Calculated properties

a shorted MIM capacitor with a wurtzite Al0.67Sc0.33N(0001) dielectric and Mo(110) electrodes (8 cation planes thick, ordered alloy with zigzag chains of the rarer cation, bcc Mo strained to fit the film, abrupt single-domain model, with 1 N added for each outermost cation at its top interface, polarized toward the top interface, planes counted from the interface that the polarization points away from) was studied in r²SCAN+rVV10 (remark: not checked against measurements), where its average cation charge from Bader analysis in cation layer 1 equals 2.18 e, its average cation charge from Bader analysis in cation layer 2 equals 2.22 e, its average cation charge from Bader analysis in cation layer 3 equals 2.22 e, its average cation charge from Bader analysis in cation layer 4 equals 2.22 e, its average cation charge from Bader analysis in cation layer 5 equals 2.22 e and its average cation charge from Bader analysis in cation layer 6 equals 2.22 e.
a wurtzite-type Al0.67Sc0.33N(0001) capacitor with Al-terminated IrAl(001) electrodes at zero bias (8 cation planes thick, ordered alloy with zigzag chains of the rarer cation, CsCl-type IrAl strained to fit the film, abrupt single-domain model, planes counted from the interface that the polarization points away from) was studied in r²SCAN+rVV10 (remark: not checked against measurements; the electrode is strained by up to 5.7%), where its average cation charge from Bader analysis in cation layer 1 equals 2.20 e, its average cation charge from Bader analysis in cation layer 2 equals 2.22 e, its average cation charge from Bader analysis in cation layer 3 equals 2.23 e, its average cation charge from Bader analysis in cation layer 4 equals 2.23 e, its average cation charge from Bader analysis in cation layer 5 equals 2.23 e and its average cation charge from Bader analysis in cation layer 6 equals 2.22 e.
Within r²SCAN+rVV10, a shorted capacitor of polar (Pca21) Hf0.5Zr0.5O2 (111) between N-ended VN(111) electrodes (6 cation planes thick, ordered alloy, rock-salt VN strained to fit the film, abrupt single-domain model, polarization counted from cubic fluorite, planes counted from the interface that the polarization points away from) (remark: not checked against measurements; the electrode is strained by up to 6.9%; an electrode reconstructed) is found to have an average cation charge from Bader analysis in cation layer 1 of 2.66 e, an average cation charge from Bader analysis in cation layer 2 of 2.67 e, an average cation charge from Bader analysis in cation layer 3 of 2.67 e, an average cation charge from Bader analysis in cation layer 4 of 2.67 e, an average cation charge from Bader analysis in cation layer 5 of 2.67 e and an average cation charge from Bader analysis in cation layer 6 of 2.58 e.
Within r²SCAN+rVV10, a ferroelectric Pca2_1 Hf0.5Zr0.5O2(111) film sandwiched between Ru(0001) electrodes under short-circuit conditions (6 cation planes thick, ordered alloy, hcp Ru strained to fit the film, abrupt single-domain model, polarization counted from cubic fluorite, with Nb in place of all the outermost cations and 1/2 O added for each outermost cation at its top interface, polarized toward the top interface, planes counted from the interface that the polarization points away from) (remark: not checked against measurements; the film became distorted at an interface) is found to have an average cation charge from Bader analysis in cation layer 1 of 2.57 e, an average cation charge from Bader analysis in cation layer 2 of 2.67 e, an average cation charge from Bader analysis in cation layer 3 of 2.67 e, an average cation charge from Bader analysis in cation layer 4 of 2.68 e, an average cation charge from Bader analysis in cation layer 5 of 2.67 e and an average cation charge from Bader analysis in cation layer 6 of 2.57 e.
Within r²SCAN+rVV10, (0001)-oriented wurtzite-type GaN between Ru(0001) electrodes at zero bias (8 cation planes thick, hcp Ru strained to fit the film, abrupt single-domain model, planes counted from the interface that the polarization points away from) (remark: not checked against measurements) is found to have an average cation charge from Bader analysis in cation layer 1 of 1.59 e, an average cation charge from Bader analysis in cation layer 2 of 1.62 e, an average cation charge from Bader analysis in cation layer 3 of 1.62 e, an average cation charge from Bader analysis in cation layer 4 of 1.62 e, an average cation charge from Bader analysis in cation layer 5 of 1.62 e and an average cation charge from Bader analysis in cation layer 6 of 1.62 e.
Within r²SCAN+rVV10, a shorted capacitor of polar (Pca21) Hf0.5Zr0.5O2 (001) between Mo(110) electrodes (10 cation planes thick, ordered alloy, bcc Mo strained to fit the film, abrupt single-domain model, polarization counted from cubic fluorite, planes counted from the interface that the polarization points away from) (remark: not checked against measurements) is found to have an average cation charge from Bader analysis in cation layer 1 of 2.45 e, an average cation charge from Bader analysis in cation layer 2 of 2.67 e, an average cation charge from Bader analysis in cation layer 3 of 2.67 e, an average cation charge from Bader analysis in cation layer 4 of 2.67 e, an average cation charge from Bader analysis in cation layer 5 of 2.67 e and an average cation charge from Bader analysis in cation layer 6 of 2.67 e.
a shorted TiN/BaTiO3/TiN ferroelectric capacitor (tetragonal P4mm film, all layers (001)-oriented) (16 cation planes thick, ending in TiO2 below and BaO above, rock-salt TiN strained to fit the film, abrupt single-domain model, polarized away from the top interface, planes counted from the interface that the polarization points away from) was studied in r²SCAN+rVV10 (remark: not checked against measurements; the electrode is strained by up to 6.1%), where its average cation charge from Bader analysis in cation layer 1 equals 1.50 e, its average cation charge from Bader analysis in cation layer 2 equals 2.18 e, its average cation charge from Bader analysis in cation layer 3 equals 1.56 e, its average cation charge from Bader analysis in cation layer 4 equals 2.24 e, its average cation charge from Bader analysis in cation layer 5 equals 1.56 e and its average cation charge from Bader analysis in cation layer 6 equals 2.26 e.
a wurtzite-type Al0.67Sc0.33N(0001) capacitor with Ti-terminated TiN(111) electrodes at zero bias (single-domain ordered alloy film of 16 cation planes, less abundant cation in zigzag chains, atomically sharp contacts to rock-salt TiN strained to the film, first plane at the interface P points away from) was studied in r²SCAN+rVV10 (remark: not checked against measurements; the electrode is strained by up to 5.6%), where its average cation charge from Bader analysis in cation layer 1 equals 2.14 e, its average cation charge from Bader analysis in cation layer 2 equals 2.23 e, its average cation charge from Bader analysis in cation layer 3 equals 2.23 e, its average cation charge from Bader analysis in cation layer 4 equals 2.23 e, its average cation charge from Bader analysis in cation layer 5 equals 2.23 e and its average cation charge from Bader analysis in cation layer 6 equals 2.23 e.
Within r²SCAN+rVV10, a zero-bias (short-circuit) capacitor with Mo(110) contacts on both sides of a P21/c ZrO2(001) layer (8 cation planes thick, clamped to the polar phase's lattice, twofold axis a along the polar phase's long axis, bcc Mo strained to fit the film, abrupt single-domain model, planes counted from an interface, mean of both sides) (remark: not checked against measurements) is found to have an average cation charge from Bader analysis in cation layer 1 of 2.41 e, an average cation charge from Bader analysis in cation layer 2 of 2.67 e, an average cation charge from Bader analysis in cation layer 3 of 2.67 e and an average cation charge from Bader analysis in cation layer 4 of 2.67 e.
Within r²SCAN+rVV10, a shorted FeCAP made of (001)-oriented Pca21 Hf0.5Zr0.5O2 and (111)-oriented, tantalum-terminated TaN electrodes (6 cation planes thick, ordered alloy, rock-salt TaN strained to fit the film, abrupt single-domain model, polarization counted from cubic fluorite, planes counted from the interface that the polarization points away from) (remark: not checked against measurements; an electrode reconstructed) is found to have an average cation charge from Bader analysis in cation layer 1 of 2.33 e, an average cation charge from Bader analysis in cation layer 2 of 2.66 e, an average cation charge from Bader analysis in cation layer 3 of 2.67 e, an average cation charge from Bader analysis in cation layer 4 of 2.67 e, an average cation charge from Bader analysis in cation layer 5 of 2.66 e and an average cation charge from Bader analysis in cation layer 6 of 2.15 e.
Within r²SCAN+rVV10, a shorted capacitor of polar (Pca21) Hf0.5Zr0.5O2 (001) between NbN(110) electrodes (8 cation planes thick, ordered alloy, rock-salt NbN strained to fit the film, abrupt single-domain model, polarization counted from cubic fluorite, planes counted from the interface that the polarization points away from) (remark: not checked against measurements) is found to have an average cation charge from Bader analysis in cation layer 1 of 2.58 e, an average cation charge from Bader analysis in cation layer 2 of 2.67 e, an average cation charge from Bader analysis in cation layer 3 of 2.67 e, an average cation charge from Bader analysis in cation layer 4 of 2.67 e, an average cation charge from Bader analysis in cation layer 5 of 2.67 e and an average cation charge from Bader analysis in cation layer 6 of 2.67 e.
Within r²SCAN+rVV10, a ferroelectric Pca2_1 Hf0.5Zr0.5O2(001) film sandwiched between W(110) electrodes under short-circuit conditions (8 cation planes thick, ordered alloy, bcc W strained to fit the film, abrupt single-domain model, polarization counted from cubic fluorite, polarized from bottom to top, with one O moved from the film's outermost layer into the electrode at the top interface, one per 79 Å², neutral cell, planes counted from the interface that the polarization points away from) (remark: not checked against measurements) is found to have an average cation charge from Bader analysis in cation layer 1 of 2.45 e, an average cation charge from Bader analysis in cation layer 2 of 2.67 e, an average cation charge from Bader analysis in cation layer 3 of 2.67 e, an average cation charge from Bader analysis in cation layer 4 of 2.67 e, an average cation charge from Bader analysis in cation layer 5 of 2.67 e and an average cation charge from Bader analysis in cation layer 6 of 2.67 e.
Within r²SCAN+rVV10, a shorted capacitor of wurtzite GaN (0001) between Ta-ended TaC(111) electrodes (8 cation planes thick, rock-salt TaC strained to fit the film, single domain, planes counted from the interface that the polarization points away from) (remark: not checked against measurements; an interface reacted) is found to have an average cation charge from Bader analysis in cation layer 1 of 1.61 e, an average cation charge from Bader analysis in cation layer 2 of 1.61 e, an average cation charge from Bader analysis in cation layer 3 of 1.62 e, an average cation charge from Bader analysis in cation layer 4 of 1.62 e, an average cation charge from Bader analysis in cation layer 5 of 1.62 e and an average cation charge from Bader analysis in cation layer 6 of 1.62 e.
Within r²SCAN+rVV10, a wurtzite-type AlN(0001) capacitor with Ni-terminated NiAl(001) electrodes at zero bias (film thickness 8 cation planes, CsCl-type NiAl electrodes strained to the film, sharp interfaces, single domain, plane index increasing in the direction of P) (remark: not checked against measurements; the electrode is strained by up to 6.0%) is found to have an average cation charge from Bader analysis in cation layer 1 of 2.39 e, an average cation charge from Bader analysis in cation layer 2 of 2.40 e, an average cation charge from Bader analysis in cation layer 3 of 2.40 e, an average cation charge from Bader analysis in cation layer 4 of 2.40 e, an average cation charge from Bader analysis in cation layer 5 of 2.40 e and an average cation charge from Bader analysis in cation layer 6 of 2.40 e.
a short-circuited Ag(001)/KNbO3(001)/Ag(001) capacitor with a tetragonal P4mm film (16 cation planes thick, ending in NbO2 below and KO above, fcc Ag strained to fit the film, abrupt single-domain model, polarized toward the top interface, reached by spontaneous reversal from the opposite polarity, planes counted from the interface that the polarization points away from) was studied in r²SCAN+rVV10 (remark: not checked against measurements), where its average cation charge from Bader analysis in cation layer 1 equals 2.68 e, its average cation charge from Bader analysis in cation layer 2 equals 0.84 e, its average cation charge from Bader analysis in cation layer 3 equals 2.80 e, its average cation charge from Bader analysis in cation layer 4 equals 0.83 e, its average cation charge from Bader analysis in cation layer 5 equals 2.82 e and its average cation charge from Bader analysis in cation layer 6 equals 0.83 e.
a shorted capacitor of tetragonal (P4mm) BaTiO3 (001) between V(001) electrodes (17 cation planes thick, ending in TiO2, bcc V strained to fit the film, abrupt single-domain model, planes counted from the interface that the polarization points away from) was studied in r²SCAN+rVV10 (remark: not checked against measurements; the electrode is strained by up to 5.9%), where its average cation charge from Bader analysis in cation layer 1 equals 2.00 e, its average cation charge from Bader analysis in cation layer 2 equals 1.57 e, its average cation charge from Bader analysis in cation layer 3 equals 2.29 e, its average cation charge from Bader analysis in cation layer 4 equals 1.56 e, its average cation charge from Bader analysis in cation layer 5 equals 2.29 e and its average cation charge from Bader analysis in cation layer 6 equals 1.56 e.